DFT results

Q: What does MACE-MPA-0 (machine-learned potential) give for MnFePt2Ni4 [C2/m] (uniaxial [001] strain of +2.25%, laterally clamped)?
A: The energy relative to the unstrained cell is 6.729 meV/atom and the uniaxial stress, positive in tension is 7.238 GPa.

Task: estimate the HSEsol result for In2AlB3N6 [P-6].
Answer: calculated band gap 3.13 eV

Q: What does HSE06@PBE give for ordered Ba0.5Sr0.5ZrO3 [P4/mmm]?
A: The calculated smallest direct gap is 5.443 eV.

Q: What does r²SCAN give for barium monosilicide [Cmcm] (at 1.5 GPa)?
A: The density of states within about 0.2 eV of the Fermi level is 0.237 states/eV per atom.

Q: What does GGA-PBE give for rhodochrosite (manganese carbonate) ([0001]–[11-20] shear strain: +4.5%) (remark: not the ground state)?
A: The largest spin moment on one atom is 4.203 μB, the energy relative to the unstrained cell is 2.379 meV/atom and the shear stress is 1.604 GPa.
Measurements on unstrained MnCO3 (calcite, R-3c) find an ordered moment of 5 μB (for Mn).

Q: What does GGA-PBE give for AgCrZrSe4 [P2/m]?
A: The net moment is 0.43 μB/atom.

Task: estimate the MACE-MPA-0 (machine-learned potential) result for half-Heusler lanthanum platinum bismuthide.
Answer: bulk modulus 79 GPa

Task: estimate the GGA-PBE result for ordered Ge0.5Si0.5O2 [Cm] (-1% isotropic strain within the (100) plane) (remark: doubtful).
Answer: hole mass (harmonic mean over directions) 4.475 m_e

Q: What does PET-OMat-S (machine-learned potential) give for ordered Ga0.25In0.75N [P-43m]?
A: The bulk modulus is 128 GPa.

Task: estimate the PBE+D3(BJ) result for ordered SnS1.75Se0.25 [Cm].
Answer: volume 22.9 Å³/atom

Q: What does GGA-PBE give for LiNbO3-type TiFeO3 (-0.5% isotropic strain within the (0001) plane)?
A: The strain normal to the (0001) plane is 0.556 %.

Task: estimate the GGA-PBEsol result for aluminum [Fm-3m] (+1% isotropic strain within the (001) plane).
Answer: density of states within about 0.2 eV of the Fermi level 0.389 states/eV per atom, mean Fermi velocity 14.91 10⁵ m/s and mean in-plane stress, positive in tension 1.908 GPa

Q: What does Stillinger-Weber (force field) give for ordered Zn0.5Hg0.5S0.5Te0.5 [R3m]?
A: The lowest optical phonon at the zone centre (negative if imaginary) is 60.02 cm⁻¹.

Task: estimate the r²SCAN result for ordered Sr0.5Ca1.5ZnN2 [Amm2].
Answer: energy of formation -0.83 eV/atom

Q: What does PET-OMAD-S (machine-learned potential) give for ordered InP0.4As0.4Sb0.2 [R3m]?
A: The elastic constant C44 is 22.96 GPa.

Task: estimate the PBE+D3(BJ) result for Pt3SSe5 [P3m1] (-1% axial strain in the [11-20] direction).
Answer: density of states within about 0.2 eV of the Fermi level 0.213 states/eV per atom, energy relative to the unstrained cell 0.856 meV/atom and uniaxial stress, positive in tension -1.375 GPa